Simulation summary

4-cation-layer unsupported (101) slab of anatase TiO$_2$ (space group I41/amd), cell: 2×1, cell area: 39 Å², H$_2$O uptake: 1 per face per cell by one-shot HSE06 on r²SCAN+rVV10 orbitals and geometries (remark: not checked against measurements; these methods wrongly put other TiO2 phases below rutile) => ΔE vs. bulk rutile (P42/mnm) + free H$_2$O at 0 K -6.5 meV per cation, excess energy of the underlying bulk polymorph over bulk rutile (P42/mnm) -90.5 meV per cation